{"formula": "WCo2", "sg": "Fd-3m", "xc": "EAM (force field)", "average volume per atom [A^3/atom]": 12.8}
{"formula": "Ti2SiGe", "sg": "Pmmm", "xc": "PET-MAD-S 1.6 (machine-learned potential)", "average volume per atom [A^3/atom]": 15.2}
{"formula": "MoSnS3Se", "sg": "P3m1", "xc": "vdW-DF-C09", "density of states N(E) averaged over approximately EF ± 0.4 eV [states/eV per atom]": 0.186}
{"formula": "MgZn3Bi2S", "sg": "P4/mmm", "xc": "AM05", "density of states N(E) averaged over approximately EF ± 0.2 eV [states/eV per atom]": 0.386}
{"formula": "C2GeSi", "sg": "C2/m", "xc": "GFN1-xTB (tight binding)", "average volume per atom [A^3/atom]": 11.9}
{"formula": "CeLiBi", "sg": "F-43m", "xc": "GGA-PBE", "mean Fermi velocity ⟨vF⟩ [10⁵ m/s]": 0.864, "spin polarisation near the Fermi level [%]": 85.38, "maximum local spin moment [Bohr magnetons]": 1.024}
{"formula": "MgZn2O3", "sg": "Cmc21", "case": "+0.8% uniaxial strain along [010]", "xc": "rigid-ion Morse (force field)", "average volume per atom [A^3/atom]": 11.8}
{"formula": "Zn7S2Se5", "sg": "R3m", "case": "+0.75% uniaxial strain along [0001]", "xc": "GGA-PBE", "theoretical bandgap [eV]": 1.15}
{"formula": "cubic PbZrO3", "sg": "Pm-3m", "case": "started as Pmmm", "xc": "HSE06@PBE", "theoretical bandgap [eV]": 3.50}
{"formula": "LaBiAl2O6", "sg": "R32", "case": "+2% biaxial strain in the (0001) plane, other dimensions held", "xc": "r²SCAN", "strain energy [meV/atom]": 13.06, "half-trace of the in-plane stress tensor (compression negative) [GPa]": 9.246}
{"formula": "Mg4SnSiO8", "sg": "P2/m", "xc": "GGA-PBE", "electron effective mass m* [m_0]": 0.35}
{"formula": "GeSi2O6", "sg": "C2", "case": "+2% biaxial strain in the (001) plane", "xc": "PBE+D3(BJ)", "strain energy [meV/atom]": 2.756, "half-trace of the in-plane stress tensor (compression negative) [GPa]": 1.651}
{"formula": "Ti3VC2N2", "sg": "R3m", "case": "-3% biaxial strain in the (0001) plane", "xc": "r²SCAN", "average volume per atom [A^3/atom]": 9.2}
{"formula": "Cd4SeTe3", "sg": "Cm", "case": "-1.2% biaxial strain in the (100) plane", "xc": "r²SCAN", "electron effective mass m* [m_0]": 0.10}
{"formula": "La2NiZn10", "sg": "I4/mmm", "xc": "GGA-PBE", "magnetic moment [μ_B/atom]": 0.00}
{"formula": "GeSi3", "sg": "R3m", "xc": "GGA-PBEsol", "average volume per atom [A^3/atom]": 20.8}